Computed values

Calculations on a sheet of InS with HSE06@PBE yield a VBM depth below vacuum of 6.9 eV.